Calculations on Cu2Al2TeS3 [C2, #5] with r2SCAN+SOC yield a thermoelectric power of the undoped crystal at 900 K with density-of-states scattering of -884 μV K⁻¹.
With r2SCAN+SOC, we obtain for 6R-CaSi2 [R-3m] (remark: The undoped crystal's own electrons and holes change the coefficient by 10 μV/K or more up to 10²¹ per cm³ at 300 K, up to 10²¹ at 600 K and up to 10²¹ at 900 K, and the second set's often at heavier doping and lower temperature too. Those values, of which some even have their sign reversed, hang on the overlap, and on giving electrons and holes the same relaxation time. r2SCAN can close a real gap. HSE06 gives these bands no gap) a thermoelectric power of the undoped crystal at room temperature with density-of-states scattering of -11 μV K⁻¹, a thermoelectric power of the undoped crystal at 600 K with density-of-states scattering of -18 μV K⁻¹ and a thermoelectric power of the undoped crystal at 900 K with density-of-states scattering of -16 μV K⁻¹.
With r2SCAN+SOC, we obtain for Cu2CdSnTe2Se2 [Fmm2, #42] (remark: The undoped crystal's own electrons and holes change the coefficient by 10 μV/K or more up to 10¹⁹ per cm³ at 300 K, up to 10²⁰ at 600 K and up to 10²⁰ at 900 K, and the second set's often at heavier doping and lower temperature too. Those values, of which some even have their sign reversed, hang on the overlap, and on giving electrons and holes the same relaxation time. r2SCAN can close a real gap. HSE06 gives these bands a gap of 0.39 eV) a thermoelectric power of the undoped crystal at room temperature with density-of-states scattering of -82 μV K⁻¹, a thermoelectric power of the undoped crystal at 600 K with density-of-states scattering of -82 μV K⁻¹ and a thermoelectric power of the undoped crystal at 900 K with density-of-states scattering of -75 μV K⁻¹.
With r2SCAN+SOC, we obtain for SrSnS3 [Pnma, #62] (remark: The undoped crystal's own electrons and holes change the coefficient by 10 μV/K or more up to 10¹⁸ per cm³ at 900 K, and the second set's often at heavier doping and lower temperature too. Those values hang on the gap, and on giving electrons and holes the same relaxation time. r2SCAN usually makes a gap too narrow. HSE06 gives these bands a gap of 1.61 eV) a thermoelectric power of the undoped crystal at 600 K with density-of-states scattering of -608 μV K⁻¹ and a thermoelectric power of the undoped crystal at 900 K with density-of-states scattering of -412 μV K⁻¹.